Q: What does optB86b-vdW give for C3 Si2 Ti1 (100) (Imm2) (9.4 Å film) (remark: doubtful: it includes the strain energy of another functional's geometry)?
A: The surface energy is 2.43 J/m².

Q: What does r2SCAN give for Bi1 Fe1 O4 (Cmmm)?
A: The density of states within about 0.4 eV of the Fermi level is 0.124 states/eV per atom, the spin polarisation near the Fermi level is 64.38 %, the shear modulus (Hill average) is 76.37 GPa, the Young's modulus (Hill average) is 199.9 GPa, the largest spin moment on one atom is 4.051 μB and the Poisson's ratio (Hill average) is 0.309.